Crystal  Symmetry  Case  Theory  IP [eV]
SnGe$_{2}$  #141  (001) surface, 9.0 Å film, hydrogen-capped  r2SCAN+SOC  4.68